Simulation summary

formula  symmetry  theory  remark  formation energy [eV per atom]
InGa₄P₃NSb  Cm  PET-OMat-S (machine-learned potential)  -  -0.22
intermetallic CaPt₂Ga₂  I4/mmm  HSE06 hybrid DFT  doubtful: it includes the strain energy of another functional's geometry  -0.92
intermetallic Ag₄Au₄Sn  Imm2  r2SCAN meta-GGA  -  -0.04
tetragonal perovskite cesium strontium chloride  -  r2SCAN+D3(BJ)  doubtful: it includes the strain energy of another functional's geometry  -2.68
CaAgP  P-62m  DFT-LDA  -  -0.86
PtPdSi₄ (platinum palladium silicide)  R3̄m  MS-B86bl  doubtful: it includes the strain energy of another functional's geometry  -0.30
Pb₅Se₃Te₂  Immm  GGA-PBEsol  -  -0.45
intermetallic Co₇Ag₅Cu₂  P3m1  GGA-PBEsol  -  0.26
La₂Pt₂Si₃Ge  Amm2  PET-OMat-S (machine-learned potential)  -  -1.05
SrPtAs  P-6m2  r2SCAN-L  doubtful: it includes the strain energy of another functional's geometry  -1.08
intermetallic TaNbW₄Mo₂  P4̄m2  SevenNet-l3i5 (machine-learned potential)  -  -0.13
Cd₂Zn₂S₃Se  R3m  DFT-LDA  doubtful: it includes the strain energy of another functional's geometry  -0.69